Simulation summary

[PBEsol ΔSCF on HSE06 geometries] SiO2 on Si(001) (model 3), Si atom (bonded to 3 Si at 2.35 to 2.39 Å; 3.7 Å from the defect's centre; 8.9 Å into the Si from the interface) at a Si vacancy (charge -2; 8.8 Å into the Si from the interface) in a stack (remark: atoms' shifts narrowly missed their lab check; one small model of the interface; the carrier is trapped on other atoms nearby; the frozen core made Si's shifts 12% too large in test molecules): final-state (screening) part of the Si 2p shift (relative to the same atom without the defect) = -0.21 eV
[PBEsol ΔSCF on HSE06 geometries] a-HfO₂/a-SiO₂ stack, Si atom (bonded to 3 O at 1.73 to 1.74 Å; 1.8 Å from the defect's centre; 3.2 Å into the amorphous SiO2 from the interface) at an O vacancy (charge -2; 3.1 Å into the amorphous SiO2 from the interface) in a stack (remark: atoms' shifts narrowly missed their lab check; one small model of the interface; the frozen core made Si's shifts 12% too large in test molecules): final-state (screening) part of the Si 2p shift (relative to the same atom without the defect) = -0.72 eV
[PBEsol ΔSCF on HSE06 geometries] amorphous SiO2 on amorphous InGaZnO4, Si atom (bonded to 4 O at 1.58 to 1.76 Å; 3.0 Å from the defect's centre; 5.4 Å into the amorphous SiO2 from the interface) at an O vacancy (charge +2; 3.0 Å into the amorphous SiO2 from the interface) in a stack (remark: atoms' shifts narrowly missed their lab check; one small model of the interface; includes a wider rearrangement of the stack; atoms move off their sites; the frozen core made Si's shifts 12% too large in test molecules): final-state (screening) part of the Si 2p shift (relative to the same atom without the defect) = -0.05 eV